Computed values

r²SCAN + spin-orbit coupling gives conduction electrons in CaTa2O6 (C2/m) a 600 K Seebeck coefficient when doped to 1e+18 carriers per cubic centimeter of -708 μV/K, a 600 K Seebeck coefficient when doped to 1e+19 carriers per cubic centimeter of -510 μV/K, a 600 K Seebeck coefficient when doped to 1e+20 carriers per cubic centimeter of -318 μV/K and a 600 K Seebeck coefficient when doped to 1e+21 carriers per cubic centimeter of -159 μV/K.
HSE06 + spin-orbit coupling predicts that holes in Ag2BiScSe4 (P2/m) has a 600 K Seebeck coefficient when doped to 1e+18 carriers per cubic centimeter of 458 μV/K, a 600 K Seebeck coefficient when doped to 1e+19 carriers per cubic centimeter of 270 μV/K, a 600 K Seebeck coefficient when doped to 1e+20 carriers per cubic centimeter of 148 μV/K and a 600 K Seebeck coefficient when doped to 1e+21 carriers per cubic centimeter of 72 μV/K.
HSE06 + spin-orbit coupling predicts that conduction electrons in InSbS4 (P2/m) has a 600 K Seebeck coefficient when doped to 1e+18 carriers per cubic centimeter of -568 μV/K, a 600 K Seebeck coefficient when doped to 1e+19 carriers per cubic centimeter of -370 μV/K, a 600 K Seebeck coefficient when doped to 1e+20 carriers per cubic centimeter of -182 μV/K and a 600 K Seebeck coefficient when doped to 1e+21 carriers per cubic centimeter of -63 μV/K.
r²SCAN + spin-orbit coupling predicts that conduction electrons in BaLa2PtO5 (P4/mbm) has a 600 K Seebeck coefficient when doped to 1e+18 carriers per cubic centimeter of -610 μV/K, a 600 K Seebeck coefficient when doped to 1e+19 carriers per cubic centimeter of -413 μV/K, a 600 K Seebeck coefficient when doped to 1e+20 carriers per cubic centimeter of -222 μV/K and a 600 K Seebeck coefficient when doped to 1e+21 carriers per cubic centimeter of -77 μV/K.
HSE06 + spin-orbit coupling predicts that electrons in Bi2InS4F (C2/m) has a 600 K Seebeck coefficient when doped to 1e+18 carriers per cubic centimeter of -638 μV/K, a 600 K Seebeck coefficient when doped to 1e+19 carriers per cubic centimeter of -440 μV/K, a 600 K Seebeck coefficient when doped to 1e+20 carriers per cubic centimeter of -245 μV/K and a 600 K Seebeck coefficient when doped to 1e+21 carriers per cubic centimeter of -84 μV/K.
r²SCAN + spin-orbit coupling predicts that holes in Ba2SrWO6 (C2/m) has a 600 K Seebeck coefficient when doped to 1e+18 carriers per cubic centimeter of 792 μV/K, a 600 K Seebeck coefficient when doped to 1e+19 carriers per cubic centimeter of 594 μV/K, a 600 K Seebeck coefficient when doped to 1e+20 carriers per cubic centimeter of 397 μV/K and a 600 K Seebeck coefficient when doped to 1e+21 carriers per cubic centimeter of 208 μV/K.
HSE06 + spin-orbit coupling gives valence-band holes in Zn3GeF8 (Cm) a 600 K Seebeck coefficient when doped to 1e+18 carriers per cubic centimeter of 745 μV/K, a 600 K Seebeck coefficient when doped to 1e+19 carriers per cubic centimeter of 547 μV/K, a 600 K Seebeck coefficient when doped to 1e+20 carriers per cubic centimeter of 348 μV/K and a 600 K Seebeck coefficient when doped to 1e+21 carriers per cubic centimeter of 148 μV/K.
r²SCAN + spin-orbit coupling gives conduction electrons in Ba2OBr2 (Ibam) a 600 K Seebeck coefficient when doped to 1e+18 carriers per cubic centimeter of -517 μV/K, a 600 K Seebeck coefficient when doped to 1e+19 carriers per cubic centimeter of -321 μV/K and a 600 K Seebeck coefficient when doped to 1e+20 carriers per cubic centimeter of -142 μV/K.